Computed values

| compound | space group | system | functional | remark | substitutional energy [eV] |
|---|---|---|---|---|---|
| Sc4RhNi2Zn | R-3m | Ag substituting for Rh, 1 in 4 | AM05 | doubtful: it includes the strain energy of another functional's geometry | 1.62 |